α-cristobalite SiO2(101) with 4.9 single silanols per nm², band of the symmetric Al-C stretch of CH3 bonded to Al (mixed with the rock of CH3 bonded to Al; the higher in wavenumber of 2 such; one mode per cell) at the reacting site after the step O-SiMe3* + Al2Me6 → O-Al2Me5* + SiMe4 (earlier: SiMe3(NMe2) binds at O-H and loses NMe2 as HNMe2), 1.6 nm² cell
functional: DFT-PBEsol
remark: the product may have lower forms
mean length of the stretching bonds: 1.971 Å

reaction NiCp2* → Ni(cyclo[CCHCHCHCH])(Cp)* + H* on Ni/Si-terminated NiSi(111) precovered with 5.2 Cl per nm², supercell area of 1.54 nm²
functional: harmonic transition-state theory on optB88-vdW//rev-vdW-DF2
remark: the same calculation in rev-vdW-DF2 missed its lab check on clean surfaces' barriers; the layer rearranges into a higher form than its reference, and a lower one may exist; the search may have missed a lower arrangement of the layer; any barrier to entering the layer is left out; may be too fast, as any rise to the separated fragments isn't counted
log10 of the reaction probability per collision from the gas (300 °C, if the layer doesn't block it): -3.2

unsupported slab model of β-Ga2O3(100) built from 6 cation layers of the C2/m crystal, indexing cell 12.2 × 3.0 × 5.8 Å, surface cell 2×1, H2O coverage per face: 5 per 35 Å²
functional: r2SCAN+rVV10
remark: not checked against measurements
surface stress along the cell's 6.08 Å edge (positive if tensile): 0.08 N/m
surface stress perpendicular to the cell's 6.08 Å edge (positive if tensile): 1.75 N/m
magnitude of the shear surface stress along the cell's 6.08 Å edge: 0.00 N/m

IGZO (#10), defect pair of a Si-on-Ga substitution and a N-on-O substitution (Si(Ga)–N(O)), no cation disorder, O site with first shell of 2 Ga + 2 Zn at mean distance 2.03 Å, net spin moment 1 μB in charge state +1 and 0 μB in charge state 0
functional: HISS
remark: such values missed their lab check
emission width at 0 K (hole capture at charge 0): 0.47 eV

hydroxylated hexagonal La2O3(0001) surface with 10.0 OH/nm², reaction O-TaCl4* + H2O → O-TaCl3(OH)* + HCl (co-reactant's ligand exchange; following O-H* + TaCl5 → O-TaCl4* + HCl; the grafted Ta is bonded to two O of the surface; one surface proton has also moved), 1.20 nm² supercell
functional: r2SCAN+rVV10
remark: not checked against measurements; that state lies past the path's highest saddle
adsorption energy before reaction (negative if bound): -0.89 eV

ferroelectric orthorhombic hafnium oxide, defect pair of a Ti-on-Hf substitution and a F-on-O substitution (Ti(Hf)–F(O)), charge -1, spin 1, on the O site with 3 Hf at a mean 2.10 Å, about C1 symmetry, nucleus: Ti with 6 O at 2.16 to 2.39 Å and 1 F at 2.20 Å, part of the defect and with the most spin
functional: DD-PBE0 on HSE06 geometries
remark: transition-metal guests' couplings missed their lab check; much of the isotropic part may be the PAW potential's error; the electron may be partly the host's own; the orbital term is left out, and may be large
isotropic ⁴⁷Ti hyperfine coupling a: 41.8 MHz

an extra Rh atom in amorphous La2Si2O7, charge -1, Fermi level at mid-gap, mean over cells' lowest sites
functional: HSE06 on r2SCAN geometries
remark: not checked against measurements; a learned potential made the glass
solution energy (against a free Rh atom): -1.23 eV

a-InZnO (In:Zn = 2:1), Zn atom (bonded to 4 O at 1.98 to 2.12 Å), pristine structure from quench run 6
functional: r2SCAN with semicore states
remark: such values missed their lab check; a learned potential made the glass
quadrupole coupling C_Q of ⁶⁷Zn: -18.7 MHz

wurtzite ZnO (P63mc), Pt on Zn's site, neutral, 2 unpaired electrons, Pt relaxed off the site, 1e20 defects/cm³
functional: r2SCAN + T-matrix and Boltzmann transport
remark: this method missed its lab check; leaves out scattering by the defect's spin or reorientation; rough, as an atom is too loosely held to be harmonic
mean phonon-defect scattering rate from the force-constant change alone (1.5 THz): 22 ns⁻¹
mean phonon-defect scattering rate from the force-constant change alone (2 THz): 22 ns⁻¹
mean phonon-defect scattering rate from the force-constant change alone (3 THz): 42 ns⁻¹
mean phonon-defect scattering rate from the force-constant change alone (4 THz): 47 ns⁻¹

aqueous cleavage of the Si-B bond of SiF3-BH3⁻ (a cluster model of boron-doped silicon) by HF, 3 additional explicit water molecules, 1 M etchant, associative mechanism
functional: ωB97M-V/SMD//B3LYP-D4
remark: this method missed its lab check; the change with temperature is unreliable
Gibbs energy barrier at 80 °C (largest rise from the reactants or any minimum reached first): 129.4 kJ/mol
log10 of the Eyring rate per bond in s⁻¹ (80 °C, 1 mol/L of etchant): -6.3

Si(111) terminated with one H per outermost Si atom, etch step (*Si)SiHF2 + H(g) → *Si• + SiH2F2(g) (H• breaking the last Si-Si back bond), 1.15 nm² supercell
functional: HSE06-D3(BJ)//r2SCAN+rVV10
remark: not checked against measurements
reaction energy (from the separated reactants to the separated products): -0.90 eV
reaction energy (from the separated reactants to the adsorbed products, before desorption): -1.19 eV
desorption energy of the gaseous product: 0.29 eV

C on Si's site near the interface of nitrided SiO2 on the polar faces of 4H-SiC, 0.9 Å into the amorphous SiO2 from interface 2, the C face, (000-1), of 4H-SiC against nitrided SiO2, at a site bonded to 1 C + 3 O
functional: HISS
remark: one site in one model; a metastable level in HSE06; includes a wider rearrangement of the stack; its depth differs with its charge; the same calculation in HSE06 missed its lab check
transition level above valence band of 4H-SiC (-1/-2): 3.14 eV